First-principles data

With HISS, we obtain for silver at an interstitial site (Ag(i)) in monoclinic hafnium dioxide (net magnetization 0 μB (q = +1), 1 μB (q = 0)) (remark: one charge is never the lowest (negative U)) a mass-weighted displacement ΔQ between the charge states (+1/0) of 2.72 amu^½ Å and a largest displacement of an atom between the charge states (+1/0) of 0.15 Å.